We ran r2SCAN with HSE06 band edges on the Cu_i defect in Na2Cu4S3 [C2/m] (remark: further charges may be stable) and found that its transition level above valence band (+1/-1) is 0.69 eV and its transition level below conduction band (+1/-1) is 0.09 eV. We ran DFT-r2SCAN on the LaCrAsO(001) surface [P4/nmm] (top layer La, then 2 O) and found that its work function is 3.1 eV. We ran r2SCAN+rVV10 with HSE06 band edges on the Se_i defect in Sb2Se3 [C2/m] (growth conditions giving the lowest defect formation energy) and found that its formation energy with Fermi level at valence band top (charge +2) is 1.26 eV, its formation energy with Fermi level at valence band top (charge 0) is 1.11 eV and its formation energy with Fermi level at valence band top (charge -2) is 3.44 eV. We ran DFT-r2SCAN on a random alloy of V0.25Ti0.75B2 [P6/mmm] and found that its energy of formation is -1.0 eV/atom. When the 8H-SiC(11-20) surface [P63mc] (top layer SiC, then SiC, from the bulk band edges) is calculated with DFT-HSE06, the ionization energy is 6.5 eV. As measured, SiC (phase not stated) has an ionisation energy of 6.46 eV (p-type; sum of electron affinity and band gap). We ran DFT-r2SCAN on Ta migration by the interstitial mechanism in Y3Al5O12 [Ia-3d] (garnet, charge +2, unpaired electrons: 1) (remark: By the program's test, r2SCAN's top is a crossing of two electronic states, and not a smooth saddle) and found that its migration barrier (in all three dimensions) is 1.66 eV. When the ThAu(001) surface [Cmcm] (top layer ThAu, then ThAu) is calculated with DFT-r2SCAN, the tensile surface stress averaged over directions is 1.7 N/m. When the Mo_Zr defect in ZrMo2O8 [C2/m] is calculated with DFT-HSE06, the emission width at 300 K (hole capture at charge +1) is 0.70 eV.